CaCu2AlS4 in I-42m, neutral Al vacancy, 32-atom cell, from the pure elements by HSE06 (remark: doubtful: it includes the strain energy of another functional's geometry) => defect formation enthalpy ΔHf 6.16 eV